## GaN, S-vacancy pair (S_N–v_Ga), charge +1, spin 3/2, about C3v symmetry, nucleus: Ga with 4 N at 1.94 to 1.98 Å, 4.95 Å from the atom with the most spin
DFT-HSE06 results
remark: the ground state is unsure; the isotropic part lacks core polarization
isotropic hyperfine parameter a(⁶⁹Ga): -2.33 MHz
dipolar hyperfine coupling T(⁶⁹Ga) (A∥ = A_iso + 2T): 0.19 MHz